Simulation summary

Ni3Pt4 [No. 139]; DFT (r2SCAN); volume: 13.4 Å³/atom
trinickel boride [No. 62]; DFT-LDA; bulk modulus: 278 GPa
AlGeTe3 [P-31m], (0001) surface; r2SCAN+rVV10; surface energy: 0.13 J/m2
stannite CuZn2GaS4; hybrid DFT (HSE06); computed band gap: 2.63 eV
Sc36Ru24Zn12C [Fmmm], no spin; DFT (r2SCAN); energy of formation: -0.56 eV/atom
γ′-GaSe [R-3m]; r2SCAN+rVV10; density: 5.02 g/cm³; energy above competing phases: -86 meV/atom; cohesive energy: 3.54 eV/atom; vs experiment: GaSe (hexagonal, layered): density 5.03 g/cm³
Zr2Al4C5 [No. 166]; DFT (r2SCAN); energy of formation: -0.50 eV/atom
YInTe3(10-17) surface [No. 160]; r2SCAN+rVV10 (remark: may be polar); surface energy: 0.53 J/m2
Ca2Rh2Zn [No. 71]; DFT (r2SCAN); mean energy of a set of vacancies: 1.53 eV
LiTaO2 [No. 194]; QSGW with the vertex; band gap by QSGW with the vertex: 2.95 eV; least direct gap by QSGW with the vertex: 2.95 eV
Zr5AgPb3(10-10) surface [No. 193]; DFT (r2SCAN); adsorption energy of F by r2SCAN: -2.701 eV
La2NpO6 [No. 12]; hybrid DFT (HSE06); volume: 14.2 Å³/atom